First-principles data

Pb2Sb (P-3m1), no spin by r2SCAN+rVV10 -> enthalpy of formation 0.02 eV per atom